{"formula": "Al2NP", "sg": "P-4m2, tetragonal", "case": "ε_[100] = -2.4%, uniaxial", "xc": "r2SCAN meta-GGA", "remark": "doubtful: the average over energy may be far from the value at the Fermi level itself, and can even change the other way", "density of states within about 0.2 eV of the Fermi level [states/eV per atom]": 0.082}
{"formula": "ordered Ba0.5Sr0.5", "sg": "Cmmm, orthorhombic", "xc": "DFT (PBEsol)", "volume [Å³ per atom]": 54.5}
{"formula": "Bi2O2Se", "sg": "I4/mmm, tetragonal", "xc": "CAM-B3LYP", "theoretical smallest direct gap [eV]": 4.783}
{"formula": "In4Cr", "sg": "Im-3m, cubic", "xc": "AM05", "volume [Å³ per atom]": 23.2}